Calculated properties

A neutral Hf vacancy (site 3 of 3) in Hf3ZrC2N2 in Pmm2 (32-atom cell) was studied in r²SCAN, where its near-Fermi-level density of states (DOS, window half-width ≈ 0.4 eV) equals 0.147 states/eV per atom. Within GGA-PBE, an aluminum-on-silicon substitution in MnP-type iridium monosilicide in Pnma (substituted fraction x = 1/16) is found to have a near-Fermi-level density of states (DOS, window half-width ≈ 0.4 eV) of 0.373 states/eV per atom. a (11-20)-oriented MgCd3ZnTe5 surface in R3m (slab thickness = 9.0 Å) was studied in LAK (remark: doubtful: it includes the strain energy of another functional's geometry), where its specific surface energy equals 0.28 J/m². Within SevenNet-l3i5 (machine-learned potential), ScAl3Ga4O12 in R3 is found to have an E_form of -2.45 eV per atom. a (100)-oriented Ga4AlP4As surface in Imm2 (slab thickness = 7.8 Å) was studied in PET-OMat-S (machine-learned potential), where its specific surface energy equals 0.72 J/m². Within PBE+D3(BJ), an arsenic-on-sulfur substitution in Pt2SSeTe2 in Pm (dopant: As, 12.5%) is found to have a lattice constant a of 4.846 Å, a b lattice parameter of 3.881 Å, a lattice constant c of 6.724 Å, an average of the 3 shortest interatomic distances from the doping site of 2.553 Å and a volumetric strain based on volume per atom of 0.222 %. Within r2SCANh, a neutral cadmium vacancy in CdZnO2 in Cm (36-atom supercell, +3% in-plane biaxial strain, (10-10)-oriented in the ordered crystal's frame) (remark: doubtful: the step to a band edge, which was taken from another method's bands, may not hold here) is found to have a computed maximum bandgap in the neighbourhood of the Fermi energy of 0.457 eV and a computed E_LUMO − E_HOMO of 0.250 eV. Neutral interstitial selenium in hexagonal cadmium selenide (Cd-rich limit, 36-atom supercell) was studied in GGA-PBEsol, where its E_f equals 2.56 eV. Mn3Ge in Pm-3m was studied in GGA-PBEsol, where its lattice constant a equals 3.594 Å. A neutral oxygen vacancy (site 2 of 3) in GeSi3O8 in Cmmm (24-site supercell, all Δμ = 0 relative to the elemental phases) was studied in r²SCAN (remark: doubtful), where its E_f equals 6.91 eV. Within HSE06@PBE, a two-dimensional crystal of indium monotelluride (InTe) in R3m (2 layers thick) is found to have an E_vac − E_VBM of 5.29 eV. Within rev-vdW-DF2, a nitrogen substitutional in rhombohedral graphite (carbon) (biaxial ε∥ = -0.75% on (0001), 1.56% N) is found to have a lattice constant a of 2.447 Å, a lattice constant c of 9.936 Å, an average of the 3 shortest interatomic distances from the doping site of 1.400 Å and a volumetric strain based on volume per atom of -0.243 %. Within GGA-PBE, a (0001)-oriented C40 vanadium disilicide surface (slab thickness = 6.4 Å) is found to have a computed bandgap of 0.00 eV. Experiment gives bulk VSi2 (P6222) a band gap of 0 eV (a metal, no gap). Within r²SCAN, the (100) surface of HPbOBr in Pnma (3.6 Å film) is found to have a specific surface energy of 0.33 J/m². Within r²SCAN, a (010) slab of PZT 50/50 (Pb2ZrTiO6) in Amm2 (slab thickness = 16.0 Å) is found to have an E_vac − E_CBM of 2.81 eV. WS2 in P63/mmc was studied in vdW-DF, where its E_form equals -0.92 eV per atom. In experiments on WS2 (P63/mmc), the formation enthalpy is -259.4 kJ/mol (C7, 298.15 K). A (110) thin film of aluminum phosphide (AlP) (around 10 angstroms thick, outermost phosphorus swapped out for arsenic) was studied in GGA-PBEsol, where its average distance from each atom to its closest neighbor equals 2.362 Å, its separation of the outermost nuclei along the surface normal equals 8.410 Å and its distance from a substituted site to the nearest host atom in the film equals 2.397 Å. Within GGA-PBE, a neutral interstitial hydrogen atom in rhombohedral antimony in R-3m (32-site supercell, all Δμ = 0 relative to the elemental phases) (remark: doubtful: it includes the strain energy of another functional's geometry) is found to have an E_f of 1.14 eV. Y2PtZn in P4/mmm was studied in GGA-PBE, where its atomic volume equals 22.2 Å³ per atom. A hafnium-on-niobium substitution (site 1 of 2) in NaLiNb2O6 in R3 (substituted fraction x = 1/8) was studied in GGA-PBE, where its lattice constant a equals 5.416 Å, its lattice constant c equals 14.05 Å, its average of the 3 shortest interatomic distances from the doping site equals 2.042 Å and its volumetric strain based on volume per atom equals 1.164 %. A two-dimensional crystal of Pb2SeS was studied in LAK (remark: doubtful), where its E_vac − E_CBM equals 4.82 eV. Within RPBE, a (100)-oriented AgCoAl surface in I4mm (slab thickness = 4.3 Å) is found to have a WF of 3.88 eV. Within AM05, a (11-20)-oriented α-aluminum hydride surface (slab thickness = 4.5 Å) (remark: doubtful: it includes the strain energy of another functional's geometry) is found to have a specific surface energy of 0.55 J/m². Cd3SSeTe in P3m1 was studied in Stillinger-Weber (force field), where its atomic volume equals 28.6 Å³ per atom. A two-dimensional crystal of In6TeSe2S3 in Cm (2 layers thick) was studied in DFT-LDA (remark: doubtful), where its E_vac − E_CBM equals 5.19 eV. Within GGA-PBE, Na2BiSbSe4 in Imma is found to have a density ρ of 5.350 g/cm3, an average distance from each atom to its closest neighbor of 2.959 Å, a lattice constant a of 8.432 Å, a b lattice parameter of 8.511 Å, a lattice constant c of 11.98 Å and an average bond length from Bi to its 6 closest atoms of 2.970 Å. Within GGA-PBE, TiMo2 in Fmmm is found to have a lattice constant a of 3.150 Å, a b lattice parameter of 4.569 Å, a lattice constant c of 13.26 Å, a density ρ of 8.347 g/cm3, an average distance from each atom to its closest neighbor of 2.694 Å and a minimum interatomic distance of 2.675 Å. Within GGA-PBE, neutral interstitial nitrogen in B1 gallium nitride (simulation box of 32 atoms) (remark: doubtful: the moment doesn't fit the electron count, so bands are partly filled on this k-mesh) is found to have a total magnetization of the cell of 0.555 Bohr magnetons and a maximum spin magnetic moment on a single atom of 0.097 Bohr magnetons. Zn substituting for Co in Mo2Co2Ni in I4/mmm (1 in 10) was studied in r²SCAN, where its near-Fermi-level density of states (DOS, window half-width ≈ 0.4 eV) equals 0.803 states/eV per atom, its near-EF spin polarization equals -32.82 %, its total magnetization of the cell equals 18.74 Bohr magnetons and its maximum spin magnetic moment on a single atom equals 1.775 Bohr magnetons. Within r2SCAN+D3(BJ), a neutral scandium-on-yttrium antisite defect (site 1 of 3) in Y6ScGaN8 in C2/m (simulation box of 32 atoms) is found to have a computed maximum bandgap in the neighbourhood of the Fermi energy of 0.788 eV and a computed E_LUMO − E_HOMO of 0.788 eV. a (11-20)-oriented MgHgSe2 surface in R3m (slab thickness = 10.7 Å) was studied in rVV10, where its computed direct gap Eg,dir equals 1.030 eV. Within GGA-PBE, a neutral carbon-on-nitrogen antisite defect in HfTaCN in R3m (simulation box of 28 atoms) is found to have a near-Fermi-level density of states (DOS, window half-width ≈ 0.4 eV) of 0.271 states/eV per atom.